Relaxed structures from a DFT study of Si on Y's site next to Zr on Y's site in Y2O3 (Ia-3)

They can include metastable forms and reference structures, such as a clean host or a free molecule. Learned potentials proposed many of the starting structures, and made any amorphous part.

A periodic cell (O96SiY62Zr, charge +2), relaxed in HSE06:
160
Lattice="0 -10.5872 -10.5872 10.5872 0 10.5872 -10.5872 -10.5872 0" pbc="T T T"
O -1.574 -11.855 -9.434
O -4.123 -14.281 -9.327
O -6.565 -17 -8.964
Y -7.943 -18.558 -8.04
Y -4.952 -15.863 -7.945
Y -2.637 -13.231 -7.943
Y -0.329 -10.585 -7.939
O -6.143 -20.146 -6.923
O -6.563 -14.705 -6.895
O -4.017 -11.745 -6.901
O 1.344 -9.447 -6.897
O -4.177 -17.5 -6.564
O -1.144 -12.191 -6.569
O -8.952 -17.162 -6.472
O -3.683 -14.611 -6.451
O -1.573 -9.318 -6.455
Y -5.296 -13.227 -5.639
Y 0.034 -7.944 -5.641
Y -2.647 -16.22 -5.29
Y -7.935 -15.53 -5.299
Y -2.645 -10.928 -5.296
Y 2.677 -10.333 -5.313
Y -5.237 -18.541 -4.946
Y 0 -13.228 -4.949
O -6.874 -17.176 -4.174
O -3.684 -19.924 -4.123
O -1.592 -14.619 -4.139
O 1.577 -11.844 -4.124
O -3.691 -9.319 -4.12
O -1.168 -17.484 -4.023
O -6.455 -14.273 -4.009
O -4.141 -12.187 -4.017
O 1.183 -9.001 -4.038
O -1.157 -6.901 -4.03
O 4.039 -9.43 -3.795
O -4.042 -17.074 -3.704
O -9.314 -14.707 -3.682
O 1.305 -14.725 -3.699
O -1.274 -11.751 -3.694
Y -2.636 -13.234 -2.665
Y 0.343 -10.582 -2.651
Y 5.625 -10.591 -2.659
Y 2.645 -7.947 -2.667
Y -2.641 -18.535 -2.632
Y -5.649 -15.879 -2.649
Y -0.335 -15.885 -2.647
Y -7.946 -13.219 -2.624
Y 2.641 -13.211 -2.649
Y -4.951 -10.585 -2.64
Y -2.64 -7.946 -2.64
Y -0.334 -5.298 -2.647
O -1.291 -20.017 -1.601
O 1.272 -17.042 -1.599
O -4.041 -14.699 -1.587
O 4.019 -11.73 -1.624
O -1.282 -9.45 -1.583
O 1.277 -6.463 -1.609
O -6.544 -11.74 -1.487
O -1.163 -14.286 -1.268
O -9.424 -12.177 -1.262
O 1.166 -12.205 -1.278
O 6.426 -8.998 -1.282
O 4.132 -6.893 -1.277
O -1.157 -3.683 -1.274
O -1.609 -17.148 -1.16
O 3.692 -14.598 -1.194
O -3.671 -11.873 -1.168
O 6.891 -11.862 -1.215
O 1.602 -9.317 -1.166
O -4.129 -9 -1.224
O -1.593 -6.569 -1.159
O -6.877 -14.584 -1.123
Y -5.238 -13.225 -0.35
Y 5.296 -13.236 -0.354
Y -0.001 -18.535 -0.349
Y -0.007 -7.945 -0.338
Y 2.644 -16.214 -0.006
Y -2.646 -15.546 -0.005
Y 2.642 -10.93 0.003
Y -7.931 -10.83 0.025
Y -2.667 -10.263 -0.011
Y 7.939 -10.253 -0.002
Y 2.654 -5.638 0.003
Y -2.634 -4.962 0.009
Y -0.004 -13.234 0.343
Y -5.356 -7.926 0.322
Y 5.291 -7.947 0.345
Y 0.034 -2.64 0.349
O -7.109 -9.048 0.875
O 1.586 -14.608 1.152
O -1.639 -11.863 1.164
O 3.683 -9.313 1.161
O -3.686 -6.617 1.173
O 6.896 -6.56 1.164
O 1.677 -3.993 1.202
O 1.155 -17.487 1.277
O -4.182 -14.27 1.285
O 4.131 -12.192 1.259
O -1.25 -8.994 1.28
O 9.434 -8.987 1.273
O 1.148 -6.891 1.271
O -1.314 -14.704 1.631
O 1.246 -11.739 1.602
O 6.567 -9.426 1.602
O 4.022 -6.446 1.621
O -1.247 -4.135 1.599
O 1.339 -1.156 1.626
O -6.169 -11.666 1.679
O -4.25 -9.669 1.759
Y -2.679 -13.231 2.605
Y 2.645 -13.227 2.645
Y -0.373 -10.588 2.647
Y 4.947 -10.587 2.647
Y 2.64 -7.949 2.648
Y 7.953 -7.943 2.648
Y 0.357 -5.284 2.642
Y 5.631 -5.315 2.647
Y 0.349 -15.882 2.656
Si -5.306 -10.615 2.666
Y -2.669 -7.933 2.687
Y 2.664 -2.597 2.73
O -4.295 -11.617 3.59
O 1.247 -9.428 3.682
O -1.297 -6.468 3.675
O 9.318 -6.439 3.698
O 4.083 -4.102 3.723
O 1.148 -14.266 4.024
O -1.262 -12.192 4.013
O 4.13 -8.974 4.027
O 6.462 -6.865 4.033
O 1.196 -3.663 4.016
O 3.685 -11.85 4.13
O -1.636 -9.329 4.145
O 1.595 -6.55 4.14
O 6.792 -3.887 4.212
O 3.639 -1.581 4.494
Y -0.006 -7.944 4.952
Zr 5.217 -2.691 4.99
Y -2.679 -10.929 5.287
Y 2.64 -10.239 5.293
Y 7.949 -5.638 5.31
Y 2.644 -4.961 5.29
Y -0.008 -13.232 5.633
Y 5.295 -7.943 5.643
O 8.989 -4.026 6.445
O 6.364 -1.675 6.427
O 1.589 -11.855 6.456
O 3.697 -6.552 6.453
O 4.242 -3.666 6.498
O 1.157 -8.975 6.554
O -1.326 -11.735 6.872
O 4.021 -9.437 6.911
O 6.578 -6.46 6.903
Y 0.329 -10.589 7.935
Y 2.641 -7.945 7.946
Y 4.974 -5.307 7.944
Y 7.946 -2.678 7.936
O 6.574 -4.143 8.985
O 4.152 -6.866 9.303
O 1.553 -9.336 9.382

A periodic cell (O96SiY62Zr), relaxed in HSE06:
160
Lattice="0 -10.5872 -10.5872 10.5872 0 10.5872 -10.5872 -10.5872 0" pbc="T T T"
O -1.575 -11.899 -9.458
O -4.14 -14.299 -9.333
O -6.564 -17.044 -8.99
Y -2.616 -13.298 -7.971
Y -0.303 -10.618 -7.958
Y -7.941 -18.528 -7.941
Y -4.946 -15.89 -7.94
O -4.01 -11.901 -6.985
O -6.565 -14.714 -6.902
O 1.302 -9.435 -6.909
O -6.444 -19.569 -6.566
O -4.128 -17.5 -6.567
O -1.188 -12.191 -6.586
O -3.683 -14.65 -6.459
O -8.994 -17.145 -6.449
O -1.486 -9.351 -6.442
Y -5.286 -13.25 -5.655
Y 0 -7.936 -5.634
Y -2.72 -10.901 -5.447
Y -2.64 -16.231 -5.29
Y -7.943 -15.532 -5.296
Y 2.652 -10.234 -5.294
Y -5.29 -18.525 -4.948
Y -0.027 -13.203 -4.947
O -4.033 -9.022 -4.36
O -3.683 -19.902 -4.154
O -6.904 -17.15 -4.133
O -1.619 -14.589 -4.133
O -4.157 -12.092 -4.07
O 1.594 -11.836 -4.131
O -1.147 -17.462 -4.021
O -6.443 -14.277 -4.025
O 1.162 -8.966 -4.019
O -1.229 -6.928 -4.019
O -4.024 -17.038 -3.693
O -9.321 -14.734 -3.687
O 1.253 -14.665 -3.679
O -1.312 -11.69 -3.723
O 4.023 -9.423 -3.687
Y -2.637 -18.524 -2.658
Y -2.665 -13.191 -2.665
Y -5.044 -10.557 -2.668
Y 0.314 -10.561 -2.658
Y 5.642 -10.582 -2.659
Y -0.364 -5.305 -2.658
Y -5.64 -15.885 -2.646
Y -0.344 -15.86 -2.635
Y -7.934 -13.236 -2.65
Y 2.633 -13.202 -2.639
Y 2.645 -7.94 -2.644
Y -2.778 -7.843 -2.641
O -1.257 -20.002 -1.628
O 1.261 -17.023 -1.558
O -4.025 -14.719 -1.605
O -6.546 -11.802 -1.566
O 4.016 -11.728 -1.591
O -1.319 -9.385 -1.64
O 1.253 -6.449 -1.596
O -1.181 -14.253 -1.269
O -9.421 -12.2 -1.28
O 1.157 -12.172 -1.266
O -4.17 -8.989 -1.299
O 6.458 -8.978 -1.311
O 4.137 -6.913 -1.264
O -1.191 -3.705 -1.297
O -1.622 -17.143 -1.154
O -6.903 -14.631 -1.161
O 3.703 -14.645 -1.226
O -3.702 -11.853 -1.166
O 6.893 -11.877 -1.186
O -1.641 -6.567 -1.175
O 1.592 -9.307 -1.145
Y 5.282 -13.228 -0.353
Y -0.021 -7.937 -0.354
Y 0.003 -18.52 -0.339
Y -5.292 -13.245 -0.341
Y 7.974 -10.284 -0.054
Y 2.639 -16.208 0.01
Y -2.655 -15.545 0.01
Y -7.931 -10.937 -0.008
Y 2.655 -10.907 0.032
Y -2.656 -10.241 -0.023
Y 2.654 -5.657 0.003
Y -2.687 -4.954 -0.032
Y -0.003 -13.225 0.345
Y 5.317 -7.959 0.34
Y 0.012 -2.678 0.318
Y -5.285 -7.935 0.354
O 1.615 -14.597 1.159
O -1.607 -11.85 1.161
O -6.889 -9.313 1.152
O -3.685 -6.574 1.16
O 6.897 -6.597 1.241
O 1.619 -4.042 1.164
O 1.153 -17.474 1.289
O -4.152 -14.313 1.295
O -6.44 -12.194 1.288
O 4.138 -12.191 1.275
O 3.718 -9.306 1.255
O -1.156 -8.986 1.262
O 9.441 -9.027 1.273
O 1.189 -6.928 1.299
O 6.585 -9.492 1.455
O -1.271 -14.719 1.597
O 1.272 -11.736 1.607
O -4.019 -9.428 1.594
O 4.042 -6.451 1.616
O -1.256 -4.191 1.556
O 1.291 -1.187 1.59
Y -2.641 -13.24 2.645
Y -5.634 -10.589 2.648
Y -2.635 -7.942 2.648
Y 0.319 -15.886 2.662
Y 2.654 -13.204 2.659
Y -0.328 -10.574 2.65
Y 5.062 -10.589 2.671
Y 7.942 -8.08 2.66
Y 2.674 -7.898 2.694
Y 0.357 -5.295 2.652
Y 5.633 -5.313 2.674
Y 2.655 -2.655 2.651
O -4.017 -11.764 3.687
O 1.332 -9.408 3.699
O -1.26 -6.452 3.688
O 9.256 -6.472 3.701
O 4.027 -4.138 3.713
O 1.158 -14.273 4.022
O -1.154 -12.191 4.017
O 1.141 -3.668 4.025
O 3.732 -11.806 4.142
O -1.578 -9.317 4.135
O 6.894 -4.069 4.132
O 6.337 -7.04 4.233
O 1.623 -6.539 4.167
O 3.698 -1.278 4.154
O 4.303 -8.83 4.282
Si 5.942 -8.629 4.685
Y 5.308 -2.653 4.947
Y 0.015 -7.931 4.957
Y -2.634 -10.933 5.293
Y 2.644 -4.93 5.334
Y 2.677 -10.231 5.377
Y 7.883 -5.65 5.359
Y -0.003 -13.236 5.64
O 1.592 -11.866 6.439
O 8.984 -4.038 6.431
O 6.453 -1.596 6.544
O 1.136 -8.949 6.575
O 4.226 -3.709 6.635
O 3.547 -6.312 6.744
O -1.278 -11.756 6.908
O 3.776 -9.649 7.144
O 6.581 -6.119 7.154
Y 0.363 -10.575 7.941
Y 2.686 -7.936 7.935
Zr 4.887 -5.306 7.922
Y 7.904 -2.675 7.912
O 6.46 -4.123 8.98
O 4.247 -6.784 9.303
O 1.588 -9.309 9.471

A periodic cell (O96SiY62Zr, charge -1, net moment 1 μB), relaxed in HSE06:
160
Lattice="0 -10.5872 -10.5872 10.5872 0 10.5872 -10.5872 -10.5872 0" pbc="T T T"
O -1.606 -11.87 -9.433
O -4.148 -14.291 -9.319
O -6.561 -17.008 -8.983
Y -7.927 -18.57 -7.957
Y -4.951 -15.899 -7.928
Y -2.663 -13.246 -7.937
Y -0.382 -10.587 -7.917
O -6.563 -14.727 -6.886
O -4.03 -11.749 -6.906
O 1.211 -9.418 -6.923
O -1.184 -12.2 -6.558
O -4.111 -17.472 -6.543
O -6.654 -19.325 -6.404
O -9.036 -17.114 -6.446
O -3.688 -14.609 -6.443
O -1.636 -9.313 -6.449
Y -5.301 -13.238 -5.637
Y -0.008 -7.923 -5.646
Y 2.662 -10.216 -5.384
Y -2.648 -16.225 -5.271
Y -7.952 -15.535 -5.285
Y -2.659 -10.937 -5.287
Y 0.015 -13.212 -4.955
Y -5.325 -18.518 -4.947
O -1.568 -14.617 -4.152
O -3.677 -19.898 -4.124
O -6.906 -17.117 -4.094
O 1.589 -11.841 -4.114
O -3.691 -9.313 -4.118
O -1.15 -17.494 -4.014
O -6.459 -14.254 -4.018
O -4.136 -12.196 -4.04
O 1.155 -8.969 -4.041
O -1.186 -6.882 -4.027
O -4.009 -17.017 -3.663
O -9.328 -14.705 -3.679
O 1.288 -14.723 -3.713
O -1.265 -11.745 -3.704
O 4.022 -9.445 -3.664
Y -0.321 -15.893 -2.654
Y -2.637 -13.252 -2.668
Y 2.654 -13.211 -2.675
Y 0.357 -10.579 -2.665
Y 5.639 -10.579 -2.66
Y 2.646 -7.939 -2.656
Y -2.649 -18.525 -2.641
Y -5.644 -15.862 -2.628
Y -7.924 -13.231 -2.604
Y -4.932 -10.599 -2.63
Y -2.654 -7.94 -2.632
Y -0.353 -5.29 -2.65
O -1.284 -20.029 -1.602
O 1.289 -17.059 -1.613
O -4.01 -14.71 -1.592
O 4.035 -11.754 -1.609
O -1.272 -9.43 -1.61
O 1.261 -6.441 -1.593
O -6.533 -11.72 -1.546
O -1.132 -14.293 -1.287
O 1.181 -12.191 -1.28
O -3.614 -11.858 -1.251
O 6.447 -8.989 -1.266
O 4.127 -6.903 -1.255
O -1.177 -3.688 -1.27
O -1.583 -17.163 -1.163
O -6.897 -14.634 -1.187
O 3.678 -14.609 -1.184
O -9.427 -12.205 -1.215
O 6.897 -11.867 -1.177
O 1.604 -9.317 -1.159
O -4.13 -9.005 -1.214
O -1.61 -6.563 -1.157
Y 5.287 -13.242 -0.356
Y 0.014 -18.545 -0.339
Y -5.238 -13.19 -0.272
Y -0.005 -7.946 -0.346
Y 2.648 -16.235 0.008
Y -2.63 -15.555 -0.017
Y 2.656 -10.934 -0.008
Y -2.641 -10.304 0
Y 7.935 -10.247 -0.004
Y 2.655 -5.614 0.007
Y -2.667 -4.962 0
Y -7.899 -10.979 0.107
Y 0.039 -13.246 0.326
Y 5.285 -7.946 0.343
Y -5.355 -7.967 0.368
Y -0.012 -2.672 0.367
O -7.071 -9.157 0.948
O -6.88 -12.781 1.124
O -1.494 -11.855 1.126
O 6.893 -6.581 1.148
O 1.628 -14.606 1.163
O 3.685 -9.322 1.162
O -3.682 -6.592 1.178
O 1.563 -4.045 1.234
O 1.118 -17.441 1.257
O -4.106 -14.357 1.253
O 4.15 -12.194 1.265
O -1.166 -8.985 1.278
O 9.414 -8.99 1.271
O 1.154 -6.911 1.276
O -1.27 -14.701 1.585
O 1.305 -11.739 1.608
O 6.558 -9.436 1.606
O 4.017 -6.463 1.606
O -1.295 -4.16 1.608
O -3.994 -9.462 1.774
O 1.256 -1.251 1.76
Si -4.735 -10.953 2.143
Y -2.666 -13.199 2.54
Y 0.34 -15.873 2.65
Y 2.657 -13.238 2.648
Y -0.326 -10.588 2.644
Y 4.944 -10.59 2.648
Y 2.647 -7.946 2.645
Y 7.926 -7.935 2.644
Y 5.623 -5.283 2.621
Y -2.615 -7.905 2.686
Y 0.338 -5.312 2.651
Zr 2.596 -2.651 2.661
O -4.068 -11.563 3.611
O 3.942 -4.104 3.59
O 1.282 -9.433 3.701
O -1.259 -6.453 3.721
O 9.281 -6.431 3.682
O 1.159 -14.244 4.025
O -1.199 -12.18 4.01
O 4.14 -8.983 4.028
O 6.429 -6.872 4.021
O 1.162 -3.678 3.985
O 3.689 -11.855 4.137
O 1.609 -6.564 4.137
O 6.836 -3.952 4.11
O 3.391 -1.485 4.15
O -1.575 -9.31 4.151
Y 5.202 -2.587 4.879
Y 0.02 -7.946 4.972
Y -2.636 -10.901 5.305
Y 2.653 -10.246 5.308
Y 7.913 -5.607 5.279
Y 2.645 -4.945 5.28
Y -0.004 -13.221 5.636
Y 5.29 -7.94 5.646
O 8.975 -4.014 6.44
O 1.605 -11.855 6.474
O 3.677 -6.567 6.451
O 4.149 -3.683 6.508
O 6.427 -1.592 6.496
O 1.172 -8.99 6.577
O -1.284 -11.742 6.897
O 4.035 -9.437 6.901
O 6.555 -6.448 6.894
Y 4.935 -5.292 7.926
Y 7.922 -2.65 7.919
Y 0.356 -10.601 7.974
Y 2.661 -7.98 7.981
O 6.554 -4.138 8.97
O 4.163 -6.889 9.315
O 1.57 -9.362 9.419

A periodic cell (O96SiY62Zr, charge +2), relaxed in DD-r2SCAN (26.7% exact exchange):
160
Lattice="0 -10.5661 -10.5661 10.5661 0 10.5661 -10.5661 -10.5661 0" pbc="T T T"
O -1.572 -11.831 -9.415
O -4.114 -14.252 -9.309
O -6.551 -16.966 -8.945
Y -7.923 -18.522 -8.018
Y -4.944 -15.83 -7.929
Y -2.632 -13.204 -7.927
Y -0.327 -10.564 -7.923
O -6.127 -20.108 -6.91
O -6.551 -14.676 -6.882
O -4.011 -11.721 -6.887
O 1.341 -9.428 -6.883
O -4.17 -17.465 -6.553
O -1.143 -12.167 -6.555
O -8.933 -17.129 -6.458
O -3.676 -14.581 -6.438
O -1.571 -9.3 -6.441
Y -5.286 -13.2 -5.626
Y 0.033 -7.927 -5.628
Y -2.644 -16.186 -5.279
Y -7.92 -15.5 -5.288
Y -2.64 -10.904 -5.284
Y 2.67 -10.313 -5.303
Y -5.232 -18.508 -4.944
Y -0.002 -13.203 -4.94
O -6.862 -17.143 -4.167
O -3.679 -19.884 -4.117
O -1.591 -14.59 -4.13
O 1.573 -11.821 -4.116
O -3.684 -9.301 -4.11
O -1.168 -17.449 -4.015
O -6.443 -14.244 -4
O -4.134 -12.162 -4.008
O 1.181 -8.984 -4.031
O -1.155 -6.887 -4.021
O 4.029 -9.412 -3.787
O -4.037 -17.04 -3.698
O -9.296 -14.676 -3.674
O 1.301 -14.696 -3.691
O -1.273 -11.728 -3.685
Y -2.634 -13.209 -2.658
Y 5.612 -10.57 -2.654
Y 2.639 -7.931 -2.661
Y -2.638 -18.497 -2.627
Y -0.334 -15.853 -2.641
Y -5.636 -15.847 -2.643
Y -7.929 -13.191 -2.619
Y 2.636 -13.186 -2.645
Y -4.943 -10.564 -2.633
Y 0.339 -10.562 -2.645
Y -2.635 -7.93 -2.634
Y -0.332 -5.287 -2.641
O -1.289 -19.976 -1.598
O 1.268 -17.007 -1.595
O -4.035 -14.668 -1.581
O 4.011 -11.707 -1.621
O -1.28 -9.431 -1.579
O 1.273 -6.45 -1.606
O -6.532 -11.716 -1.484
O -1.162 -14.257 -1.264
O -9.405 -12.151 -1.258
O 1.163 -12.181 -1.274
O 6.412 -8.98 -1.279
O 4.123 -6.879 -1.273
O -1.155 -3.674 -1.27
O -1.608 -17.113 -1.157
O 3.683 -14.57 -1.192
O -3.667 -11.848 -1.163
O 6.876 -11.837 -1.212
O 1.599 -9.298 -1.164
O -4.122 -8.981 -1.22
O -1.591 -6.556 -1.156
O -6.864 -14.553 -1.119
Y 5.284 -13.209 -0.351
Y -0.002 -18.497 -0.345
Y -5.233 -13.193 -0.34
Y -0.008 -7.929 -0.335
Y 2.639 -16.181 -0.004
Y -2.643 -15.515 -0.003
Y 2.635 -10.907 0.003
Y -7.917 -10.807 0.026
Y -2.663 -10.244 -0.009
Y 7.922 -10.233 -0.002
Y 2.648 -5.624 0.004
Y -2.629 -4.953 0.009
Y -0.006 -13.208 0.341
Y -5.343 -7.911 0.322
Y 5.279 -7.931 0.343
Y 0.033 -2.635 0.347
O -7.09 -9.033 0.879
O 1.582 -14.579 1.15
O -1.638 -11.839 1.164
O 3.674 -9.295 1.159
O -3.678 -6.603 1.17
O 6.881 -6.546 1.163
O 1.674 -3.983 1.201
O 1.154 -17.454 1.276
O -4.175 -14.24 1.287
O 4.122 -12.168 1.257
O -1.248 -8.975 1.278
O 9.414 -8.969 1.271
O 1.144 -6.877 1.269
O -1.312 -14.674 1.63
O 1.242 -11.716 1.6
O 6.552 -9.406 1.599
O 4.013 -6.432 1.619
O -1.245 -4.125 1.597
O 1.336 -1.153 1.624
O -6.152 -11.64 1.679
O -4.243 -9.653 1.761
Y 0.347 -15.851 2.65
Y -2.675 -13.204 2.603
Y 2.638 -13.201 2.64
Y -0.369 -10.567 2.642
Y 4.938 -10.565 2.642
Y 2.633 -7.932 2.643
Y 7.936 -7.927 2.644
Y 0.353 -5.272 2.639
Y 5.618 -5.305 2.644
Si -5.294 -10.594 2.662
Y -2.666 -7.919 2.681
Y 2.662 -2.589 2.723
O -4.291 -11.594 3.583
O 1.243 -9.409 3.676
O -1.295 -6.455 3.667
O 9.299 -6.427 3.691
O 4.077 -4.09 3.718
O 1.145 -14.237 4.016
O -1.26 -12.168 4.006
O 4.121 -8.955 4.02
O 6.448 -6.852 4.027
O 1.195 -3.655 4.008
O 3.676 -11.826 4.123
O -1.635 -9.311 4.136
O 1.591 -6.537 4.133
O 6.779 -3.879 4.207
O 3.633 -1.575 4.485
Y -0.007 -7.927 4.944
Zr 5.209 -2.684 4.981
Y -2.675 -10.905 5.276
Y 2.634 -10.219 5.283
Y 7.932 -5.624 5.299
Y 2.639 -4.952 5.279
Y -0.008 -13.204 5.62
Y 5.284 -7.927 5.631
O 1.586 -11.83 6.444
O 3.689 -6.538 6.441
O 8.97 -4.017 6.432
O 6.352 -1.671 6.415
O 1.154 -8.956 6.542
O 4.232 -3.657 6.486
O -1.324 -11.71 6.858
O 4.013 -9.418 6.898
O 6.565 -6.446 6.89
Y 0.325 -10.567 7.92
Y 2.635 -7.928 7.931
Y 4.964 -5.295 7.929
Y 7.929 -2.67 7.92
O 6.56 -4.134 8.967
O 4.143 -6.854 9.286
O 1.55 -9.316 9.365

A periodic cell (O96SiY62Zr), relaxed in DD-r2SCAN (26.7% exact exchange):
160
Lattice="0 -10.5661 -10.5661 10.5661 0 10.5661 -10.5661 -10.5661 0" pbc="T T T"
O -1.574 -11.875 -9.437
O -4.135 -14.27 -9.313
O -6.553 -17.01 -8.97
Y -2.613 -13.272 -7.954
Y -7.928 -18.49 -7.924
Y -4.941 -15.858 -7.922
Y -0.303 -10.597 -7.94
O -4.004 -11.878 -6.97
O -6.554 -14.683 -6.887
O 1.296 -9.416 -6.894
O -6.434 -19.529 -6.55
O -4.123 -17.465 -6.552
O -1.189 -12.167 -6.571
O -8.978 -17.11 -6.436
O -3.678 -14.621 -6.445
O -1.486 -9.332 -6.427
Y -5.276 -13.223 -5.641
Y -0.001 -7.92 -5.62
Y -2.719 -10.875 -5.432
Y -2.637 -16.196 -5.277
Y -7.93 -15.502 -5.283
Y 2.644 -10.215 -5.281
Y -5.282 -18.488 -4.938
Y -0.03 -13.175 -4.937
O -4.036 -8.998 -4.349
O -3.678 -19.863 -4.143
O -6.893 -17.115 -4.123
O -1.619 -14.56 -4.123
O -4.151 -12.067 -4.06
O 1.588 -11.812 -4.12
O -1.147 -17.427 -4.012
O -6.431 -14.249 -4.015
O 1.158 -8.947 -4.009
O -1.228 -6.917 -4.011
O -4.019 -17.004 -3.684
O -9.304 -14.704 -3.678
O 1.249 -14.635 -3.669
O -1.314 -11.664 -3.716
O 4.013 -9.404 -3.677
Y -2.634 -18.487 -2.651
Y -2.663 -13.165 -2.658
Y 5.627 -10.561 -2.652
Y -5.035 -10.536 -2.659
Y 0.308 -10.539 -2.651
Y -0.364 -5.296 -2.652
Y -5.629 -15.853 -2.638
Y -0.343 -15.828 -2.628
Y -7.919 -13.209 -2.643
Y 2.626 -13.174 -2.632
Y 2.638 -7.923 -2.637
Y -2.775 -7.831 -2.638
O -1.256 -19.962 -1.624
O 1.258 -16.989 -1.555
O -4.019 -14.69 -1.6
O -6.534 -11.779 -1.561
O 4.005 -11.704 -1.586
O -1.32 -9.366 -1.637
O 1.249 -6.436 -1.591
O -1.181 -14.224 -1.265
O -9.404 -12.175 -1.276
O 1.152 -12.147 -1.261
O -4.164 -8.971 -1.293
O 6.444 -8.96 -1.306
O 4.127 -6.899 -1.259
O -1.192 -3.697 -1.293
O -1.621 -17.108 -1.15
O -6.892 -14.602 -1.157
O 3.693 -14.615 -1.223
O 6.877 -11.854 -1.182
O -3.697 -11.828 -1.162
O -1.641 -6.554 -1.172
O 1.587 -9.288 -1.141
Y 0 -18.483 -0.335
Y -5.284 -13.219 -0.335
Y 5.268 -13.2 -0.347
Y -0.024 -7.919 -0.349
Y 7.957 -10.265 -0.052
Y 2.632 -16.173 0.012
Y -2.652 -15.516 0.013
Y -7.917 -10.913 -0.007
Y 2.647 -10.882 0.034
Y -2.653 -10.222 -0.02
Y 2.647 -5.644 0.006
Y -2.684 -4.947 -0.031
Y -0.005 -13.198 0.344
Y 5.304 -7.944 0.339
Y 0.011 -2.673 0.316
Y -5.277 -7.919 0.354
O 1.609 -14.567 1.16
O -1.607 -11.826 1.162
O -6.878 -9.294 1.152
O -3.679 -6.561 1.16
O 6.882 -6.584 1.243
O 1.615 -4.035 1.163
O 1.148 -17.438 1.287
O -4.146 -14.285 1.295
O -6.429 -12.17 1.287
O 4.128 -12.164 1.276
O 3.709 -9.287 1.257
O -1.157 -8.968 1.261
O 9.419 -9.008 1.272
O 1.185 -6.915 1.298
O 6.57 -9.473 1.453
O -1.271 -14.689 1.596
O 1.266 -11.712 1.606
O -4.014 -9.409 1.594
O 4.034 -6.44 1.616
O -1.256 -4.184 1.553
O 1.286 -1.185 1.588
Y -2.638 -13.214 2.642
Y -5.624 -10.567 2.645
Y -0.328 -10.552 2.647
Y -2.633 -7.925 2.645
Y 0.352 -5.285 2.648
Y 2.648 -2.65 2.647
Y 0.314 -15.854 2.658
Y 2.646 -13.176 2.657
Y 5.051 -10.567 2.668
Y 7.922 -8.064 2.658
Y 2.67 -7.882 2.695
Y 5.618 -5.305 2.674
O -4.012 -11.74 3.681
O 1.327 -9.389 3.694
O 9.233 -6.459 3.694
O -1.26 -6.439 3.682
O 4.017 -4.13 3.708
O 1.154 -14.244 4.016
O -1.154 -12.167 4.012
O 1.137 -3.66 4.019
O 3.723 -11.78 4.136
O -1.578 -9.298 4.129
O 6.878 -4.061 4.127
O 3.687 -1.276 4.147
O 6.319 -7.029 4.23
O 1.617 -6.525 4.161
O 4.29 -8.804 4.281
Si 5.919 -8.606 4.684
Y 5.295 -2.647 4.941
Y 0.012 -7.914 4.951
Y -2.631 -10.909 5.285
Y 7.864 -5.639 5.349
Y 2.637 -4.922 5.325
Y 2.669 -10.209 5.367
Y -0.005 -13.209 5.63
O 1.587 -11.841 6.427
O 8.963 -4.031 6.419
O 6.438 -1.592 6.533
O 1.131 -8.93 6.564
O 4.215 -3.7 6.625
O 3.544 -6.3 6.73
O -1.277 -11.733 6.898
O 3.766 -9.631 7.133
O 6.568 -6.107 7.141
Y 0.359 -10.553 7.926
Y 2.679 -7.918 7.922
Zr 4.879 -5.293 7.909
Y 7.886 -2.671 7.898
O 6.441 -4.116 8.961
O 4.237 -6.768 9.287
O 1.584 -9.289 9.454
